## Tl2InI3 [Cmmm], external pressure of 3 GPa
DFT (PBEsol) results
longest I bond length in the first coordination shell: 3.465 angstrom
relative volume variation: -9.556 %

## PdSbI [Pca2_1], under biaxial strain of -1.5% in the (001) plane
PBE+D3(BJ) results
longest I bond length in the first coordination shell: 3.095 angstrom
strain along the (001) plane normal: 1.853 %

## ordered CsNiCl1.5I1.5 [Cm], +1% [001] uniaxial strain
DFT (PBE) results
longest I bond length in the first coordination shell: 2.774 angstrom
average lateral strain: -0.256 %

## ordered Cs0.5Rb0.5I4 [Pc], under biaxial strain of +2% in the (001) plane
DFT (PBE) results
longest I bond length in the first coordination shell: 3.275 angstrom
strain along the (001) plane normal: -1.145 %

## Ag5PS4I2 [Amm2]
DFT (PBEsol) results
longest I bond length in the first coordination shell: 3.153 angstrom

## Ti2Cl3I3 [Pm], +1.5% uniaxial strain along [010]
PBE+D3(BJ) results
longest I bond length in the first coordination shell: 2.811 angstrom
average lateral strain: -0.272 %

## cotunnite-type BaI2, under biaxial strain of +1.5% in the (001) plane
DFT (PBE) results
longest I bond length in the first coordination shell: 3.682 angstrom
strain along the (001) plane normal: -1.149 %

## alpha-BeI2, +1.6% [001] uniaxial strain
PBE+D3(BJ) results
longest I bond length in the first coordination shell: 2.422 angstrom
average lateral strain: -0.283 %

## SrCaPI [Pmm2], external pressure of 1.5 GPa
DFT (PBEsol) results
longest I bond length in the first coordination shell: 3.261 angstrom
relative volume variation: -5.566 %

## Sb4As3I3 [Cm], +1.5% [001] uniaxial strain
PBE+D3(BJ) results
longest I bond length in the first coordination shell: 3.598 angstrom
average lateral strain: -0.666 %

## ordered LaCl1.5I1.5 [Amm2], -0.75% [100] uniaxial strain
PBE+D3(BJ) results
longest I bond length in the first coordination shell: 3.893 angstrom
average lateral strain: 0.170 %

## CsGeI2Br [Pmmm], -1.6% biaxial strain in the (001) plane
DFT (PBEsol) results
longest I bond length in the first coordination shell: 2.992 angstrom
strain along the (001) plane normal: 1.072 %